Relaxed structures from a DFT study of the aqueous cleavage of the Si-N bond of Si(OH)3-N(CH3)SiH3 (a cluster model of SiCN) by water; 3 further explicit waters

They can include metastable forms and fragments. Learned potentials proposed many of the starting structures.

The reactants' complex (1 C, 17 H, 1 N, 7 O and 2 Si atoms, singlet), relaxed in B3LYP-D4 in a continuum of water:
28
pbc="F F F"
C -2.512 -0.669 0.465
N -1.406 -0.703 -0.533
Si -1.362 -2.196 -1.451
Si -0.89 0.822 -1.18
O 0.49 0.624 -2.025
O -2.048 1.356 -2.217
O -0.77 1.936 0.009
O 3.304 2.01 0.68
O 0.98 1.413 2.033
O 0.808 -1.209 1.315
O 2.604 -0.315 -0.669
H -3.494 -0.504 -0.01
H -2.342 0.134 1.196
H -2.554 -1.621 1.018
H -2.634 -2.415 -2.189
H -1.188 -3.321 -0.499
H -0.236 -2.158 -2.408
H 1.298 0.277 -1.551
H -1.966 2.243 -2.597
H -0.14 1.792 0.759
H 2.966 0.49 -0.229
H 4.086 1.953 1.248
H 0.939 0.426 1.985
H 0.717 1.656 2.933
H 0.018 -1.127 0.729
H 0.665 -2.001 1.853
H 2.131 -0.785 0.051
H 2.535 1.891 1.286

The products' complex (1 C, 17 H, 1 N, 7 O and 2 Si atoms, singlet), relaxed in B3LYP-D4 in a continuum of water:
28
pbc="F F F"
C -2.457 -1.584 0.34
N -2.776 -0.582 1.375
Si -2.359 -0.923 3.038
Si 0.007 1.251 -0.25
O -1.344 1.586 0.58
O 0.918 0.205 0.621
O -0.303 0.669 -1.741
O 3.359 2.202 -1.604
O 1.276 -1.357 -2.572
O 0.808 2.68 -0.504
O 3.174 -0.395 -0.821
H -2.62 -1.158 -0.661
H -1.395 -1.866 0.416
H -3.062 -2.502 0.433
H -2.977 -2.176 3.554
H -2.821 0.224 3.854
H -0.886 -1.066 3.113
H -1.901 0.806 0.905
H 1.769 -0.09 0.214
H -3.737 -0.248 1.266
H 3.325 2.323 -2.566
H 3.387 0.52 -1.139
H 2.045 -1.17 -1.984
H 0.231 -0.103 -2.07
H 0.926 3.272 0.255
H 2.471 2.476 -1.282
H 0.947 -2.224 -2.29
H 3.999 -0.771 -0.479

An intermediate (1 C, 17 H, 1 N, 7 O and 2 Si atoms, singlet), relaxed in B3LYP-D4 in a continuum of water:
28
pbc="F F F"
C 1.295 2.936 -0.173
N 0.196 1.987 -0.517
Si -1.361 2.251 0.381
Si 0.605 0.046 -0.532
O -0.945 -0.328 -0.604
O 1.437 0.032 0.906
O 1.512 0.292 -1.906
O 1.166 -1.895 -0.624
O -1.877 -1.703 1.427
O 0.443 -3.095 1.635
O -1.089 -2.495 -2.095
H 1.484 2.918 0.91
H 2.212 2.641 -0.699
H 1.024 3.961 -0.461
H -1.344 1.455 1.622
H -2.516 1.988 -0.493
H -1.348 3.691 0.743
H -0.018 2.138 -1.511
H 1.441 0.818 1.467
H 0.944 -2.814 2.417
H 2.035 -0.464 -2.209
H 0.547 -2.347 -1.249
H -1.545 -1.133 0.661
H -2.053 -1.08 2.148
H 0.998 -2.354 0.254
H -0.426 -2.615 1.694
H -1.618 -3.171 -1.646
H -1.202 -1.659 -1.546

An intermediate (1 C, 17 H, 1 N, 7 O and 2 Si atoms, singlet), relaxed in B3LYP-D4 in a continuum of water:
28
pbc="F F F"
C 2.802 1.84 0.114
N 1.315 1.715 0.208
Si 0.424 2.746 -0.998
Si 0.624 -0.126 0.249
O -0.879 0.495 0.108
O 1.513 -0.467 -1.109
O 1.303 -0.297 1.756
O -1.6 -2.498 -1.633
O 0.033 -1.933 0.313
O -2.939 -0.997 -0.045
O -1.961 -2.273 1.955
H 3.113 2.865 0.359
H 3.128 1.596 -0.904
H 3.271 1.14 0.816
H -0.79 3.291 -0.365
H 0.147 1.958 -2.211
H 1.353 3.852 -1.327
H -1.734 -0.082 0.039
H 1.545 -1.389 -1.401
H 1.308 -1.185 2.14
H -1.406 -2.037 -2.463
H -2.264 -1.904 -1.131
H -0.479 -2.216 -0.519
H -0.632 -2.112 1.061
H 1.05 2.069 1.136
H -3.806 -0.582 -0.156
H -1.937 -1.715 2.746
H -2.503 -1.753 1.261

An intermediate (1 C, 17 H, 1 N, 7 O and 2 Si atoms, singlet), relaxed in B3LYP-D4 in a continuum of water:
28
pbc="F F F"
C 2.43 2.095 0.557
N 0.947 1.982 0.592
Si 0.112 2.806 -0.775
Si 0.213 0.063 0.86
O -1.249 0.804 0.553
O 1.193 -0.368 -0.402
O 0.834 0.242 2.408
O -1.602 -2.856 -0.875
O -0.402 -1.558 1.109
O -3.32 -0.694 -0.51
O 1.031 -2.792 -1.757
H 2.748 3.141 0.672
H 2.807 1.713 -0.4
H 2.864 1.497 1.369
H -1.109 3.477 -0.292
H -0.152 1.861 -1.876
H 1.058 3.841 -1.265
H -1.989 0.237 0.233
H 1.125 -1.281 -0.762
H 0.792 -0.564 2.943
H -1.946 -3.708 -0.565
H -2.839 -1.513 -0.772
H -1.161 -2.435 -0.081
H -1.02 -1.635 1.85
H 0.632 2.44 1.455
H -3.596 -0.285 -1.344
H 0.084 -2.98 -1.569
H 1.515 -3.531 -1.359
